First-principles data

- Rb2NaBeF6 (Fm-3m): AM05 (remark: doubtful: the average over energy may be far from the value at the Fermi level itself, and can even change the other way) DOS near E$_{F}$ (about ±0.2 eV) 1.382 states/eV per atom